Calculated properties

Compound & System & Theory & Remark & Mean energy of the As p level in the conduction band (above the valence band edge) [eV] & Bottom of the As p level in the conduction band (above the valence band edge) [eV] & Top of the As p level in the conduction band (above the valence band edge) [eV] & Filling of the As p level in the conduction band [%] & Share on As of the As p level in the conduction band [%] \\
\hline
heavily arsenic-doped β-Ga$_{2}$O$_{3}$ (C2/m) with dopants occupying 8.33% of the gallium sites (3.2×10²¹ atoms/cm³) & periodic neutral impurity centers of C$_{1h}$ symmetry, 6 O in the first coordination shell, pristine r2SCAN lattice vectors, non-SOC calculation & HSE06 on r²SCAN geometries & not checked against measurements & 7.66 & 7.13 & 8.17 & 0.0 & 30 \\